DFT results

LDA predicts that 1T-HfSe2 (P-3m1) ((0001)-plane biaxial strain: +0.75%) has a volume of 23 Å³/atom.
PBEsol predicts that Al2VZr (P4/mmm) has a resistivity at 300 K of 29 μΩ cm.